First-principles data

Formula & System & Functional & Remark & Isotropic part of the ⁶⁷Zn hyperfine interaction [MHz] & Principal ⁶⁷Zn hyperfine coupling constant of smallest magnitude [MHz] & Intermediate-magnitude principal value of the ⁶⁷Zn hyperfine tensor [MHz] & Principal ⁶⁷Zn HFCC (largest in magnitude) [MHz] \\
\hline
a-InGaZnO4 at a low density of 5.53 g/cm³ & Zn atom (neighbours O at 1.85, 1.90 and 1.93 Å; nearest metal Ga at 3.01 Å; 2.41 Å from the defect) at an O vacancy holding one H (charge 0; as H on metal; the missing O was bonded to 2 In and 1 Zn; nearest metals In at 1.9 Å, In at 2.3 Å, Zn at 2.4 Å, In at 3.2 Å and Zn at 3.3 Å) & r²SCAN & not checked against measurements; a learned potential made the glass; the isotropic part lacks core polarization; this form is never the stable one in HSE06 & 1.8 & 0.1 & 1.1 & 4.3 \\